First-principles data

## wurtzite GaN in P63mc, Fe on Ga's site next to Sc on Ga's site, charge +1, spin 2, about C1 symmetry, nucleus: Ga with 4 N at 1.92 to 1.97 Å, 3.24 Å from the atom with the most spin
DFT-HSE06 results
remark: the isotropic part lacks core polarization
A<sub>iso</sub>(⁶⁹Ga): 16.0 MHz
⁶⁹Ga anisotropic hyperfine parameter b (A∥ = a + 2b): 1.69 MHz